Calculated properties

When the (110) surface of Ba3Ca (P4/mmm) (10.1 Å film) is calculated with DFT-PBEsol, the surface formation energy is 0.4 J/m2.
When the (112̄0) surface of AuGaS₂ (R3̄m, no. 166) (film 3.6 angstroms in thickness) is calculated with optPBE-vdW (remark: doubtful: it includes the strain energy of another functional's geometry), the surface formation energy is 0.2 J/m2.
When the (010) surface of MgGeN2 (P21/c) (9.8 Å film) is calculated with hybrid DFT (HSE06), the surface formation energy is 1.5 J/m2.
We ran HISS on the (100) surface of ordered Cd₀.₄Zn₀.₆S₀.₂Se₀.₈ (C2, no. 5) (film 9.1 angstroms in thickness) (remark: doubtful: it includes the strain energy of another functional's geometry) and found that its surface formation energy is 0.8 J/m2.